Calculated properties

According to r2SCAN+rVV10, the reaction MnH* + Cl* + H2(g) → MnH2* + HCl(g) at a top Mn atom (originally bonded to 5 Cl) on MnCl2(10-14) facet (simulation cell with a 1.58 nm² cross-section parallel to the surface) (remark: not checked against measurements; a state may be metastable) has a reaction energy of the ligand's uptake of 2.05 eV.
At the r2SCAN+rVV10 level, the reaction Zr(dmae)2* + F* + Hdmae(g) → Zr(dmae)3* + HF(g) (dmae = 2-dimethylaminoethoxide) at a top Zr atom (originally bonded to 6 F; already out on the surface, 6.4 Å from its lattice site) on fluorinated (-111) surface of monoclinic ZrO2 with 18.0 F atoms per nm² (restructured surface, 1.33 nm² supercell) (remark: not checked against measurements; crowded by its periodic images; includes a rearrangement of the surface; the surface has many rebuilt forms, and lower ones may exist; the surface is metastable, as it has a lower form) shows a reaction energy of the ligand's uptake of 0.18 eV.
At the ωB97M-V//r2SCAN+rVV10 level, the reaction Al* + NH3(g) → Al(NH3)* at a top Al atom (originally bonded to 6 F) on 6-fold site of α-AlF3(01-12) (simulation cell with a 1.92 nm² cross-section parallel to the surface) (remark: not checked against measurements; a state may be metastable) shows a reaction energy of the ligand's uptake of -1.81 eV.
At the ωB97M-V//r2SCAN+rVV10 level, the reaction Mg(C2H5)* + F* + C2H6(g) → Mg(C2H5)2* + HF(g) at a top Mg atom (originally bonded to 5 F) on MgF2(110) (1.58 nm² cell) (remark: not checked against measurements) shows a reaction energy of the ligand's uptake of 3.78 eV.
At the rev-vdW-DF2//r2SCAN+rVV10 level, the reaction Cu* + Cl* + HNMe2(g) → Cu(NMe2)* + HCl(g) at a top Cu atom (originally bonded to 3 Cl) on CuCl(110) facet (simulation cell with a 1.60 nm² cross-section parallel to the surface) (remark: not checked against measurements; the whole slab distorted, so it may not be the real surface) shows a reaction energy of the ligand's uptake of 0.75 eV.
According to HSE06-D3(BJ)//r2SCAN+rVV10, the reaction Ga(OiPr)* + iPrOH(g) → Ga(OiPr)2* + H* (on O) at a top Ga atom (originally bonded to 3 O) on bare (010) surface of β-Ga2O3 (simulation cell with a 1.37 nm² cross-section parallel to the surface) (remark: not checked against measurements; a state may be metastable; the surface is metastable, as it has a lower form) has a reaction energy of the ligand's uptake of -2.40 eV.
At the r2SCAN+rVV10 level, the reaction CdBr* + F* + SiBr4(g) → CdBr2* + SiFBr3(g) at a top Cd atom (originally bonded to 7 F) on CdF2(111) facet (simulation cell with a 1.50 nm² cross-section parallel to the surface) (remark: not checked against measurements) shows a reaction energy of the ligand's uptake of -1.49 eV.
According to r2SCAN+rVV10, the reaction Al* + F* + Hacnac(g) → Al(acnac)* + HF(g) (acnac = 4-iminopent-2-en-2-olate) at a top Al atom (originally bonded to 3 F and 3 O) on fluorinated α-phase Al2O3(0001) with 10.2 F per square nanometre (restructured surface, 1.37 nm² supercell) (remark: not checked against measurements; the surface has many rebuilt forms, and lower ones may exist) has a reaction energy of the ligand's uptake of -1.87 eV.
At the HSE06-D3(BJ)//r2SCAN+rVV10 level, the reaction La(PEt3)* + PEt3(g) → La(PEt3)2* at a top La atom (originally bonded to 8 Cl) on LaCl3(10-10) (1.96 nm² cell) (remark: not checked against measurements; a state may be metastable) shows a reaction energy of the ligand's uptake of -0.52 eV.
According to rev-vdW-DF2//r2SCAN+rVV10, the reaction Pd* + Cl* + H(Me2amd)(g) → Pd(Me2amd)* + HCl(g) (Me2amd = N,N'-dimethylacetamidinate) at a top Pd atom (originally bonded to 4 Cl) on α-PdCl2(110) slab (simulation cell with a 1.55 nm² cross-section parallel to the surface) (remark: not checked against measurements) has a reaction energy of the ligand's uptake of 0.19 eV.
At the RPBE//r2SCAN+rVV10 level, the reaction Ba(NMe2)* + F* + Ga(NMe2)3(g) → Ba(NMe2)2* + GaF(NMe2)2(g) at a top Ba atom (originally bonded to 7 F) on BaF2(111) facet (simulation cell with a 1.48 nm² cross-section parallel to the surface) (remark: not checked against measurements) shows a reaction energy of the ligand's uptake of 1.74 eV.
At the r2SCAN+rVV10 level, the reaction Zn* + N2H4(g) → Zn(N2H4)* at a top Zn atom (originally bonded to 5 F) on ZnF2(110) (1.65 nm² cell) (remark: not checked against measurements) shows a reaction energy of the ligand's uptake of -2.36 eV.
According to HSE06-D3(BJ)//r2SCAN+rVV10, the reaction ZrH* + F* + SiH4(g) → ZrH2* + SiH3F(g) at the added Zr atom (originally bonded to 6 F) on β-ZrF4(100) bearing one additional ZrF4 unit (simulation cell with a 1.54 nm² cross-section parallel to the surface) (remark: not checked against measurements) has a reaction energy of the ligand's uptake of 0.71 eV.
According to RPBE//r2SCAN+rVV10, the reaction MgCl2(CH3CN)* + CH3CN(g) → MgCl2(CH3CN)2* at a top Mg atom (originally bonded to 5 O) on clean MgO(100) slab (simulation cell with a 1.41 nm² cross-section parallel to the surface) (remark: not checked against measurements; a state may be metastable) has a reaction energy of the ligand's uptake of -0.01 eV.
At the ωB97M-V//r2SCAN+rVV10 level, the reaction Sc(dmae)* + F* + Hdmae(g) → Sc(dmae)2* + HF(g) (dmae = 2-dimethylaminoethoxide) at a top Sc atom (originally bonded to 5 F) on ScF3(100) (5-fold-coordinated site) (simulation cell with a 1.62 nm² cross-section parallel to the surface) (remark: not checked against measurements; a state may be metastable; includes a rearrangement of the surface) shows a reaction energy of the ligand's uptake of -0.46 eV.
According to r2SCAN+rVV10, the reaction Cu(PF3)* + PF3(g) → Cu(PF3)2* at a top Cu atom (originally bonded to 4 Cl) on CuCl2(001) facet (simulation cell with a 1.67 nm² cross-section parallel to the surface) (remark: not checked against measurements; a lower magnetic state may exist; a state may be metastable; an electron also moves, which the equation doesn't show; another spin state is close in energy; its electronic state is in doubt) has a reaction energy of the ligand's uptake of -0.01 eV.
At the HSE06-D3(BJ)//r2SCAN+rVV10 level, the reaction GaH* + F* + SiH4(g) → GaH2* + SiH3F(g) at a top Ga atom (originally bonded to 5 F) on GaF3(01-12) (5-fold-coordinated site) (simulation cell with a 2.01 nm² cross-section parallel to the surface) (remark: not checked against measurements; a state may be metastable) shows a reaction energy of the ligand's uptake of 0.21 eV.
According to rev-vdW-DF2//r2SCAN+rVV10, the reaction Ni* + CO(g) → Ni(CO)* at the added Ni atom (originally bonded to 3 Ni) on adatom on Ni(111) (simulation cell with a 1.30 nm² cross-section parallel to the surface) (remark: not checked against measurements) has a reaction energy of the ligand's uptake of -1.77 eV.
At the ωB97M-V//r2SCAN+rVV10 level, the reaction Ga* + F* + HI(g) → GaI* + HF(g) at a top Ga atom (originally bonded to 3 N and 3 F) on (0001) surface of GaN with an F : top-Ga ratio of 3 : 4 (simulation cell with a 1.40 nm² cross-section parallel to the surface) (remark: not checked against measurements; the polar slab has an unscreened field) shows a reaction energy of the ligand's uptake of -0.86 eV.
At the rev-vdW-DF2//r2SCAN+rVV10 level, the reaction Sn(NH3)* + NH3(g) → Sn(NH3)2* at a top Sn atom (originally bonded to 5 O and 1 F) on fluorinated rutile SnO2(110) (9.3 F/nm²) (simulation cell with a 1.29 nm² cross-section parallel to the surface) (remark: not checked against measurements; a state may be metastable; sensitive to the slab's thickness) shows a reaction energy of the ligand's uptake of 0.46 eV.
According to ωB97M-V//r2SCAN+rVV10, the reaction In(acnac)2* + F* + Hacnac(g) → In(acnac)3* + HF(g) (acnac = 4-iminopent-2-en-2-olate) at a top In atom (originally bonded to 6 F) on InF3(01-12) facet (simulation cell with a 1.17 nm² cross-section parallel to the surface) (remark: not checked against measurements; a state may be metastable; crowded by its periodic images) has a reaction energy of the ligand's uptake of 0.46 eV.
According to r2SCAN+rVV10, the reaction Hf(NMe2)* + F* + HNMe2(g) → Hf(NMe2)2* + HF(g) at a top Hf atom (originally bonded to 6 F) on amorphous HfOF2 (1.39 nm² cell) (remark: not checked against measurements; one site of one small amorphous model) has a reaction energy of the ligand's uptake of 0.60 eV.
At the RPBE//r2SCAN+rVV10 level, the reaction Pb(NH3)* + NH3(g) → Pb(NH3)2* at a top Pb atom (originally bonded to 7 F) on β-PbF2 (111) surface (simulation cell with a 1.35 nm² cross-section parallel to the surface) (remark: not checked against measurements; a state may be metastable) shows a reaction energy of the ligand's uptake of 0.09 eV.
At the RPBE//r2SCAN+rVV10 level, the reaction Zr* + F* + Hacnac(g) → Zr(acnac)* + HF(g) (acnac = 4-iminopent-2-en-2-olate) at the added Zr atom (originally bonded to 6 F) on β-ZrF4(100) with one added ZrF4 unit (1.54 nm² cell) (remark: not checked against measurements) shows a reaction energy of the ligand's uptake of 0.01 eV.